{"formula": "bare monoclinic HfO2(-111)", "case": "surface Hf atom (bonded to 6 O, and to O of the adsorbate; 1.3 Å below the adsorbate-free surface's top heavy atom) beside intact adsorbed AlMe2(OiPr), coverage 0.76 per nm²", "xc": "r2SCAN ΔSCF on r2SCAN+rVV10 geometries", "remark": "its lab check passed, but had no case like this; its calibration, in a metal, may not carry over; less sure for a transition metal in a compound", "Hf 4f7/2 BE (vs. E_vac of the adsorbate-free surface, one-point calibration to experiment) [eV]": 21.63}